Task: estimate the PW91 result for CoCuTe4 (space group P21/c) (+1.5% biaxial strain in the (001) plane).
Answer: calculated electronic band gap 0.00 eV

Q: What does HSE06 give for TiMg₂GeO₆ (space group #146)?
A: The calculated electronic band gap is 5.09 eV.

Q: What does PBE give for GeSc₂Te₄ (space group #119)?
A: The calculated electronic band gap is 0.20 eV.

Task: estimate the PBEsol result for RuZrHf₂N₄ (space group #47) (lattice fixed to that of Hf₂TiRuN₄).
Answer: calculated electronic band gap 0.00 eV